Simulation summary

According to rev-vdW-DF2//r²SCAN+rVV10, the reaction W(CO)6 → W(CO)5* + CO* (dissociative adsorption) on pristine Ir(111) surface (1.02 nm² cell) (remark: not checked against measurements; other bonds change too) has an E(product) − E(separated reactants) of -2.56 eV.
At the rev-vdW-DF2 level, the reaction Al(N(CH3)2)2I* → Al(N(CH3)2)I* + N(CH3)2* on Al/Cu-terminated η2-CuAl(001) (axes b < c < a) (remark: this method puts whole depositions too far uphill) shows a reaction energy relative to isolated adsorbed species, without coadsorbate interactions of 0.30 eV.
According to rev-vdW-DF2//r²SCAN+rVV10, the etch step (*N)2(*NH)SiF + HF(g) → (*N)(*NH)SiF2 + *NH (HF breaking the Si-N back bond (to *N)) on amorphous Si3N4 with 4.3 NH2 and 4.3 NH per nm² (at the Si that starts bonded to F at 1.61, N at 1.70, N at 1.78 and N at 1.82 Å, whose 1.78 Å bond breaks, 1.16 nm² cell) (remark: not checked against measurements; one patch of a glass that a learned potential made; one site of one small amorphous model; the surface is metastable, as it has a lower form) has a ΔE_rxn (separated reactants → product, best site found) of -1.89 eV.
According to rev-vdW-DF2, the reaction ZrCl4* + SiI3* → ZrCl3* + SiClI3* on ZrSi2(021) with Si termination (axis convention c < a < b) (remark: this method puts whole depositions too far uphill) has a reaction energy relative to isolated adsorbed species, without coadsorbate interactions of 0.92 eV.
According to r²SCAN+rVV10, the etch step (*As)2(*AsH)GaBr → the surface without it + GaBr(g) (GaBr leaving; once the site has reacted with 1 HBr) on bare GaAs(110) (1.35 nm² cell) (remark: not checked against measurements; it's only for a move to another site) has a ΔE to the adsorbed products, before desorption of 1.71 eV.
At the optB88-vdW//rev-vdW-DF2 level, the reaction Ti(CH3)Cl* → TiCl* + CH3* on Si/Ti-terminated C54-TiSi2(131) (axes a < b < c) (remark: this method puts whole depositions too far uphill) shows a reaction energy relative to isolated adsorbed species, without coadsorbate interactions of 0.84 eV.
According to rev-vdW-DF2, SiI3OH(ads) → SiI3(ads) + OH(ads) on Mo5Si3(110) with Si termination (remark: not checked against measurements; an adsorbed state has a lower form, perhaps behind a barrier) has a reaction energy relative to isolated adsorbed species, without coadsorbate interactions of -1.15 eV.
At the rev-vdW-DF2 level, the surface dissociation step CH3N* + * → CH3* + N* on Al/Ru-terminated RuAl(110) (remark: not checked against measurements) shows a reaction energy relative to isolated adsorbed species, without coadsorbate interactions of 0.04 eV.
According to RPBE//r²SCAN+rVV10, the etch step *TaO + *F → TaOF(g) (the Ta is an adatom, and takes F from the terrace) on Ta(110) with a terrace F coverage of 0.8 nm⁻² (1.23 nm² cell) (remark: not checked against measurements; its electronic state is in doubt) has an overall reaction energy to the desorbed products of 3.77 eV, a surface reaction energy before product desorption of -0.55 eV and a reaction energy to the adsorbed product in its lowest form found of -0.93 eV.
At the optB88-vdW//rev-vdW-DF2 level, the reaction Al(CH3)Cl2* → AlCl2* + CH3* on Rh(100) (remark: this method puts whole depositions too far uphill) shows a reaction energy relative to isolated adsorbed species, without coadsorbate interactions of -0.11 eV.
At the r²SCAN+rVV10 level, the reaction Mg-O + HCl → Mg-Cl + H-O of one molecule with one Mg-O bond in amorphous MgSiO3 (at one 2.1 Å bond picked as typical, with the attacked Mg bonded to 5 O, and the leaving O to 1 Si and 3 Mg at angles of 89°, 94° and 141° to the bond) (remark: this method missed its lab check on reaction energies; a learned potential made the glass; other bonds change too; the search is unsure in glasses with a metal; the molecule falls apart with no barrier; includes a settling of the glass itself) shows an energy change on reaction, starting from the free gas and the gas-free glass (negative when favoured) of -0.12 eV.
According to RPBE//r²SCAN+rVV10, the reaction BH3 → BH2* + H* (dissociative adsorption) on pristine Pt(111) surface (1.07 nm² cell) (remark: not checked against measurements; its electronic state is in doubt; other bonds change too) has an E(product) − E(separated reactants) of -2.23 eV.
At the RPBE//rev-vdW-DF2 level, Ni(tmeda)Cl2* + AlH2* → Ni(tmeda)Cl* + AlH2Cl* on the Al-terminated Ni2Al3(10-11) surface (tmeda: tetramethylethylenediamine) (remark: this method puts whole depositions too far uphill) shows a reaction energy relative to isolated adsorbed species, without coadsorbate interactions of -0.73 eV.
At the r²SCAN on r²SCAN+rVV10 geometries level, the reaction Si-N + H2S → Si-SH + H-N of one molecule with one Si-N bond in Si2N2O (amorphous) (at one 1.72 Å bond picked for a low transition state, with the attacked Si bonded to 1 O and 3 N, and the leaving N to 3 Si at angles of 87° and 122° to the bond) (remark: the same calculation in r2SCAN+rVV10 missed its lab check on reaction energies; a learned potential made the glass; the attacked bond doesn't fully break) shows an energy change on reaction, starting from the free gas and the gas-free glass (negative when favoured) of 1.22 eV.
According to r²SCAN+rVV10//rev-vdW-DF2, the surface reaction CHCHCHCHCHCH* + O* ⟶ CHCHCHCHCCH* + OH* on the W(110) slab (remark: not checked against measurements) has a reaction energy relative to isolated adsorbed species, without coadsorbate interactions of 0.32 eV.
At the r²SCAN+rVV10//rev-vdW-DF2 level, the reaction Al(C2H5)(dmap)* → Al(dmap)* + C2H5* on Al/Cu-terminated θ-CuAl2(101) (dmap: 1-dimethylamino-2-propoxide) (remark: this method puts whole depositions too far uphill) shows a reaction energy relative to isolated adsorbed species, without coadsorbate interactions of 0.08 eV.
At the rev-vdW-DF2 level, SiH3Cl* → SiH2Cl* + H* on the Si-terminated tetragonal WSi2(112) surface with 4.8 CH3/nm² preadsorbed (1.24 nm² cell) (remark: not checked against measurements; the surface itself rearranges; the layer rearranges into a higher form than its reference, and a lower one may exist) shows a reaction energy relative to isolated adsorbed species, without coadsorbate interactions of -0.24 eV.
At the rev-vdW-DF2 level, the surface step TiCl4* + SiH3* → TiCl3* + SiH3Cl* on the Si/Ti-terminated (0001) face of Ti5Si3 (remark: this method puts whole depositions too far uphill; the program warned about an electronic state) shows a reaction energy relative to isolated adsorbed species, without coadsorbate interactions of -0.77 eV.
According to r²SCAN+rVV10//rev-vdW-DF2, the reaction CH3OH* + O* → CH3O* + OH* on Mo(110) precovered with 10.7 O per nm² (1.12 nm² cell) (remark: not checked against measurements; the layer rearranges into a lower form than its reference; the layer has a lower arrangement that the search missed) has a reaction energy relative to isolated adsorbed species, without coadsorbate interactions of -0.86 eV.
At the rev-vdW-DF2//r²SCAN+rVV10 level, the reaction C5H5* → C5H4* + H* (ligand's decomposition on a metal; following CpH → C5H5* + H) on bare Al(111) (1.10 nm² cell) (remark: not checked against measurements) shows a ΔE_rxn of 0.88 eV and a reaction energy to the product at the most stable site found of 0.81 eV.
At the r²SCAN+rVV10//rev-vdW-DF2 level, the transfer of one iodine atom from SiH2I2* to the surface, leaving SiH2I*, on NiSi(111) (Ni/Si-terminated, 2.6 preadsorbed PF3/nm²) (1.16 nm² cell) (remark: not checked against measurements; it may split as it lands) shows a reaction energy relative to isolated adsorbed species, without coadsorbate interactions of -1.78 eV.
At the r²SCAN on r²SCAN+rVV10 geometries level, the reaction C=C + HBr → C(Br)-CH of one molecule with one C=C bond in a-C:H with 36 at.% H (modeled as C96H54) (at one 1.34 Å bond picked as typical, with the attacked C bonded to 1 H and 2 C, and the double bond's other C to 3 C at angles of 114° and 123° to the bond) (remark: the same calculation in r2SCAN+rVV10 missed its lab check on reaction energies; the glass is a bond-switching model) shows an energy change on reaction, starting from the free gas and the gas-free glass (negative when favoured) of 1.71 eV.
According to rev-vdW-DF2, the reaction Hf(N(CH3)2)2* + H* → Hf(N(CH3)2)* + HN(CH3)2* on Hf/N-terminated HfN(100) (remark: this method puts whole depositions too far uphill) has a reaction energy relative to isolated adsorbed species, without coadsorbate interactions of 1.73 eV.
At the optB88-vdW//rev-vdW-DF2 level, the reaction ZrI2* + H* → ZrI* + HI* on Al-terminated D023-ZrAl3(110) (remark: this method puts whole depositions too far uphill) shows a reaction energy relative to isolated adsorbed species, without coadsorbate interactions of 1.99 eV.
According to RPBE//rev-vdW-DF2, C2 dissociation (C2* → 2 C*) on the Al termination of NiAl(100) (remark: not checked against measurements) has a reaction energy relative to isolated adsorbed species, without coadsorbate interactions of -1.07 eV.
According to RPBE//r²SCAN+rVV10, the etch step (*Ge)(*GeF)(*Si)SiF + F2(g) → (*GeF)(*Si)SiF2 + *GeF (F2 breaking the Si-Ge back bond) on Si0.5Ge0.5(100)(2×1) with two F per dimer (one on each atom) (at the Si that starts bonded to F at 1.59, Si at 2.35, Ge at 2.39 and Ge at 2.47 Å, whose 2.39 Å bond breaks, 1.22 nm² cell) (remark: not checked against measurements; one random arrangement of the alloy) has an energy change on forming the product from the separated reactants of -5.53 eV.
According to optB88-vdW//rev-vdW-DF2, AlH(CH3)2* → Al(CH3)2* + H* on Cl-precovered Al/Sc-terminated Al3Sc(111) (8.6 Cl/nm²) (1.16 nm² cell) (remark: this method puts whole depositions too far uphill; the layer rearranges into a higher form than its reference, and a lower one may exist) has a reaction energy relative to isolated adsorbed species, without coadsorbate interactions of -0.36 eV.
At the rev-vdW-DF2 level, the step N2H4* → NH2NH* + H* on COD-precovered Ru(0001) (1.3 COD/nm²) (1.59 nm² cell, cod: 1,5-cyclooctadiene) (remark: not checked against measurements) shows a reaction energy relative to isolated adsorbed species, without coadsorbate interactions of -0.80 eV.
At the PBE0-D3(BJ) on r²SCAN+rVV10 geometries level, the reaction Nb-O + NH3 → Nb-NH2 + H-O of one molecule with one Nb-O bond in Nb2O5 (amorphous) (at one 2.01 Å bond picked as typical, with the attacked Nb bonded to 5 O, and the leaving O to 3 Nb at angles of 105° and 124° to the bond) (remark: the same calculation in r2SCAN+rVV10 missed its lab check on reaction energies; a learned potential made the glass; other bonds change too; the search is unsure in glasses with a metal) shows an energy change on reaction, starting from the free gas and the gas-free glass (negative when favoured) of 0.54 eV.
At the optB88-vdW//rev-vdW-DF2 level, the reaction SiH3Cl* → SiH2Cl* + H* on Si-terminated PtSi(011) (axes b < a < c) precovered with 3.8 CH3 per nm² (1.58 nm² cell) (remark: not checked against measurements) shows a reaction energy relative to isolated adsorbed species, without coadsorbate interactions of -1.22 eV.
According to r²SCAN+rVV10//rev-vdW-DF2, the surface dissociation step SiHI3* + * → SiI3* + H* on Co/Si-terminated CoSi2(110) (remark: not checked against measurements) has a reaction energy relative to isolated adsorbed species, without coadsorbate interactions of -1.21 eV.
At the rev-vdW-DF2 level, SiI2* dissociation to SiI* + I* over Si-precovered, Si-terminated NbSi2(10-12) (15.6 adatoms/nm²) (1.53 nm² cell) (remark: not checked against measurements; the surface itself rearranges; the layer rearranges into a lower form than its reference; an adsorbed state may be short-lived; the layer has a lower arrangement that the search missed; the layer is metastable) shows a reaction energy relative to isolated adsorbed species, without coadsorbate interactions of -0.46 eV.